Calculations on Bi2Sb (No. 12) (uniaxially strained by -1% along [001]) with MACE-MPA-0 (machine-learned potential) yield a ΔE vs. the undeformed cell of 0.138 meV atom⁻¹ and a uniaxial stress (tension positive) of -0.118 GPa. With GGA-PBEsol, we obtain for a freestanding sheet of ordered MoS1.5Se0.5 (biaxially strained in plane by +2.4%) a ΔE vs. the undeformed cell of 16.04 meV atom⁻¹ and a mean normal membrane stress (tension positive) of 3.648 N/m. With MACE-MPA-0 (machine-learned potential), we obtain for In2AlAs3 (No. 119) (uniaxially strained by -2% along [110]) a ΔE vs. the undeformed cell of 1.254 meV atom⁻¹ and a uniaxial stress (tension positive) of -0.692 GPa. With MACE-MPA-0 (machine-learned potential), we obtain for CuInSSe (No. 24) (under biaxial strain of -4.5% in the (001) plane, other dimensions fixed) a ΔE vs. the undeformed cell of 41.99 meV atom⁻¹ and a mean in-plane normal stress in the tension-positive convention of -7.018 GPa.